| crystal | system | functional | remark | ⁷¹Ga quadrupole coupling constant (C_Q) [MHz] |
|---|---|---|---|---|
| low-density amorphous InGaZnO4 (5.53 g/cm³) | Ga atom (bonded to 4 O; 3.54 Å from the defect) at interstitial H (charge -1; as a hydroxyl; nearest metals Zn at 2.4 Å, Zn at 2.4 Å, Ga at 2.5 Å, In at 2.9 Å and Ga at 2.9 Å) | HSE06 on r2SCAN geometries | such values missed their lab check; a learned potential made the glass; metals trap two of the electrons, and in HSE06 such forms are almost never as stable as charge +1; includes a lasting rearrangement of the glass | 14.0 |